Calculated properties

Q: What does r2SCAN+rVV10 give for FeCoSe3 (Pca21, orthorhombic)?
A: The atomic volume is 20 A^3/atom.

Task: estimate the r2SCAN+U result for PtCuLa4Ba2O10 (Cmmm, orthorhombic) (remark: the magnetic order is undecided).
Answer: maximum local magnetic moment 0.63 Bohr magnetons, net magnetization 0.04 T and energy of the lowest non-ferromagnetic order relative to the ferromagnetic state 0.0 meV per magnetic atom

Q: What does diffusion Monte Carlo on cohesion (with LDA's fixed nodes) give for AsF5 (R32)?
A: The DMC atomization energy per atom is 3.52 eV/atom.

Task: estimate the r2SCAN+rVV10 result for Si2Bi2Se (P2/m, monoclinic).
Answer: ρ 6.66 g/cm3, energy above the convex hull of competing phases 59 meV per atom, cohesive energy 3.59 eV/atom and DOS at the Fermi level 0.08 per eV per atom

Task: estimate the r2SCAN+U result for Sc2FeMnO6 (R3m, rhombohedral).
Answer: net spin moment 0.0 μB/atom

Q: What does r2SCAN+rVV10 give for CoAg4S3 (Pc, monoclinic) (NM calculation)?
A: The atomic volume is 18 A^3/atom.

Q: What does r2SCAN+rVV10 give for Al2TeS5 (P-1, triclinic)?
A: The ρ is 2.98 g/cm3, the energy above the convex hull of competing phases is 71 meV per atom and the cohesive energy is 3.89 eV/atom.

Task: estimate the r2SCAN result for Co2TiH6 (Immm, orthorhombic).
Answer: maximum local magnetic moment 1.36 Bohr magnetons, net magnetization 0.00 T, magnitude of the spin polarisation P at the Fermi energy 0.00 % and energy of the lowest non-ferromagnetic order relative to the ferromagnetic state -69 meV per magnetic atom